Simulation summary

formula	symmetry	case	theory	unit cell dimension a [angstrom]	cell parameter along the c axis [angstrom]	density ρ [g/cm³]	mean nearest-neighbor separation [angstrom]	smallest first-neighbour distance of gallium [angstrom]	longest Ga bond length in the first coordination shell [angstrom]
ordered Sc0.25Ga0.25Al0.5N	P3m1, trigonal	+0.75% biaxial strain in the (0001) plane	PBEsol	3.238	10.32	3.982	1.931	1.964	1.971